DFT results

formula, symmetry, method, volume per atom [Å^3/atom]
Zn3Ag3Au3ZrHf2, Imm2, DFT (PBEsol), 17.1
GaLiGeSeS3, P1, PET-OMat-S+D3(BJ) (machine-learned potential), 21.9
ScB3N4, Pm, PET-MAD-S 1.6 (machine-learned potential), 8.2
Zn3Te2Se, Immm, r2SCAN+SOC, 22.0